Simulation summary

With HSE06 on r2SCAN+rVV10 geometries, we obtain for a 6-layer stack of MoS₂ in AbA BcB CaC AbA BcB AbA stacking (sites lettered from the bottom, anions in capitals) (remark: not checked against measurements) a mean electrostatic potential at layer 2's atoms minus layer 1's (from the bottom) of -43.1 mV, a mean electrostatic potential at layer 3's atoms minus layer 2's (from the bottom) of -51.3 mV, a mean electrostatic potential at layer 4's atoms minus layer 3's (from the bottom) of -51.8 mV, a mean electrostatic potential at layer 5's atoms minus layer 4's (from the bottom) of -50.8 mV and a mean electrostatic potential at layer 6's atoms minus layer 5's (from the bottom) of 42.1 mV.